MnPd2 (C2/m) | r2SCAN+rVV10 (remark: not the ground state) | volume: 14.8 Å³/atom